Calculated properties

r2SCAN meta-GGA run on an extra Sc atom in porous organosilicate glass (SiCOH) with two methyl groups to three Si, charge 0, mean over cells' lowest sites (remark: the glass is a bond-switching model) finished: Bader charge of Sc = 1.92 e, total magnetisation = 1 μB
r2SCAN+rVV10//rev-vdW-DF2 run on the sublimation 1/2 Dy2(C7H11O4)6(s) → DyC21H33O12(g) (C7H11O4 has SMILES CCOC(=O)C=C([O-])OCC), molecular crystal, space group P-1, 2 formula units per primitive cell (remark: the same calculation in rev-vdW-DF2 missed its lab check on differences between like compounds; a free molecule wasn't fully relaxed) finished: E_sub (no ZPE or thermal corrections) = 222.2 kJ/mol, latent heat of sublimation at 298 K, estimated by subtracting 2RT from the static energy = 217.3 kJ/mol
LAK on r2SCAN geometries run on a-InGaO (In:Ga = 1:1), O atom (bonded to 3 In and 1 Ga; 2.71 Å from the defect) at interstitial H (charge +1; as a hydroxyl; nearest metals Ga at 2.3 Å, Ga at 2.5 Å, In at 2.7 Å, In at 2.8 Å and Ga at 3.3 Å) (remark: such values missed their lab check; a learned potential made the glass; includes a lasting rearrangement of the glass) finished: C_Q (e²qQ/h) of ¹⁷O = 1.67 MHz
DFT (PBEsol) run on β-Si3N4(0001) with 6.0 NH2 and 6.0 NH per nm², band of the symmetric N-H stretch of NH2 bonded to Hf (the higher in wavenumber of 2 such; one mode per cell) at the reacting site after the step N-HfCl2(NH2)* + NH3 → N-HfCl(NH2)2* + HCl (earlier: HfCl4 binds at N-H and loses Cl as HCl, then NH3 replaces the grafted group's Cl with NH2, releasing HCl), 1.5 nm² cell (remark: not checked against measurements; the product may have lower forms; rough, from few k-points) finished: IR intensity per cell summed over both in-plane directions = 62 km/mol
HISS run on In_As close to the HfO2–InAs(001) interface, InAs In-terminated, 1.1 Å into the InAs from interface 2, the lower cation-terminated (001) face of InAs against HfO2, at a site bonded to 4 In (remark: one site in one model; one charge is only metastable; the same calculation in HSE06 missed its lab check) finished: thermodynamic charge transition level ε(0/-1) referenced to the InAs valence band maximum = 0.73 eV, thermodynamic charge transition level ε(-1/-2) referenced to the InAs valence band maximum = 0.87 eV
LAK on r2SCAN geometries run on amorphous Ga2O3, Ga atom (bonded to 4 O; 3.22 Å from the defect) at interstitial H (charge -1; as H on metal; nearest metals Ga at 1.6 Å, Ga at 2.3 Å, Ga at 3.0 Å, Ga at 3.1 Å and Ga at 3.2 Å) (remark: such values missed their lab check; a learned potential made the glass; usually not the lowest form at this charge) finished: quadrupole interaction constant C_Q of the ⁷¹Ga nucleus = -18.0 MHz
PBEsol on HSE06 geometries run on 4H-SiC in P63mc, C on Si's site next to F on C's site, 4H polytype, charge 0, spin 1/2, on the hexagonal site of Si and the quasi-cubic site of C, about Cs symmetry, nucleus: Si with 4 C at 1.88 to 1.90 Å, 2.64 Å from the atom with the most spin, mean of 2 alike finished: Voronoi spin population of the atom = 0.037 electrons
PBEsol ΔSCF on r2SCAN+rVV10 geometries run on clean W(110), C atom (in CO; bonded to O, and to 3 W of the surface) of reacted COS (split into CO (on W) and S (on W)), adsorbed at an areal density of 0.88/nm² (remark: not checked against measurements; other products may be lower) finished: C 1s CLS with the bare substrate's work function added, vs. gaseous COS (C site bonded to O and S) = -5.47 eV
RPBE ΔSCF on r2SCAN+rVV10 geometries run on bare Cu(111), W atom (bonded to 4 N) of intact adsorbed W(NtBu)2(NMe2)2, coverage 0.67 per nm² (remark: its lab check passed, but had no case like this; its calibration, in a metal, may not carry over; less sure for a transition metal in a compound) finished: W 4f7/2 BE (vs. EF, one-point calibration to experiment) = 33.03 eV
harmonic transition-state theory on optB88-vdW//rev-vdW-DF2 run on reaction Ni(EtCp)2* → Ni(cyclo[C(CHCH3)CHCHCHCH])(EtCp)* + H* on Ni/Si-terminated NiSi(111) precovered with 3.9 I per nm², surface cell area 1.54 nm² (remark: the same calculation in rev-vdW-DF2 missed its lab check on clean surfaces' barriers; the layer rearranges into a higher form than its reference, and a lower one may exist; any barrier to entering the layer is left out; may be too fast, as any rise to the separated fragments isn't counted) finished: log10 of the reactive sticking coefficient at 300 °C, neglecting site blocking by the layer = 0.0
r2SCAN with HSE06 band edges run on sphalerite (zinc monosulfide), point defect H_S, under the most favourable growth conditions for the dopant, Δμ_H = -0.71 eV and Δμ_S = -1.97 eV relative to the elemental phases (remark: not checked against measurements) finished: ΔEf(q = +1) with the Fermi energy at the VBM = 0.37 eV, ΔEf(q = -1) with the Fermi energy at the VBM = 5.30 eV, ΔEf(q = -2) with the Fermi energy at the VBM = 9.13 eV, formation energy with the Fermi level at midgap = 2.06 eV
PBEsol on r2SCAN geometries run on HfO2, recoiling Hf atom, monoclinic baddeleyite structure, axes a < b < c, β = 99°, bonded to 7 O, 192-atom cell at 0 K, kicked along [-1 -0.09 0.02], 47° from pointing at a bonded neighbour, on a line that passes 0.8 Å from the O atom 3.5 Å ahead, one trajectory after a recoil of 51.4 eV (remark: not checked against measurements) finished: highest potential energy of any trajectory frame, referenced to the ideal crystal = 31.91 eV
r2SCAN+rVV10 run on bare monoclinic ZrO2(-111), band of the symmetric Si-C stretch of CH3 bonded to Si (one mode per cell) at the reacting site after the step SiMe3(NMe2) → SiMe3* + NMe2*, 1.3 nm² cell (remark: such values missed their lab check in r2SCAN+rVV10; the product may have lower forms) finished: harmonic frequency = 622 cm⁻¹, harmonic wavenumber with deuterium substituted for hydrogen = 550 cm⁻¹
r2SCAN (VASP) run on CdSe in P63mc, Br on Se's site at the I2 stacking fault on (0001), charge +1, relative to its site in the bulk on the polar fault's lower-energy side (remark: not checked against measurements; uncertain by about 0.01 eV from the potential step across the fault) finished: site energy at 0.4 Å from the fault center toward the anion face (cubic stacking) = 0.025 eV, site energy at 3.1 Å from the fault center toward the cation face (cubic stacking) = 0.050 eV, relative defect energy ΔE at a hexagonal (h) site 4.0 Å from the fault mid-plane towards the anion-polar face = 0.003 eV, relative defect energy ΔE at a hexagonal (h) site 11.1 Å from the fault mid-plane towards the anion-polar face = 0.000 eV
rev-vdW-DF2 run on loss of one H atom from adsorbed C2H5 to the surface, forming CH3CH* and H*, on Al-terminated NiAl(100) finished: length of the breaking C-H bond in the transition state = 1.62 Å, ν_imag of the transition state (magnitude, slab frozen) = 1250 cm⁻¹, net QTAIM charge on the adsorbate in the transition state = -1.43 e, change in forward activation energy on including zero-point energy = -0.18 eV
rev-vdW-DF2 with HSE06 band edges run on 1T-hafnium(IV) sulfide in P-3m1, point defect Cu_Hf, each chemical potential set to the energy per atom of the pure element (remark: a lower state may be missing; not checked against measurements) finished: formation energy with the Fermi level at midgap = 6.01 eV, q minimizing the formation energy E_f(q) at EF = Eg/2 above the VBM = -2 e